Q: What does DFT-PBEsol give for ZrRuFeSi in F-43m (remark: doubtful: the gap is so narrow that the bands may be inverted)?
A: The hole mass (harmonic mean over directions) is 0.211 m_e.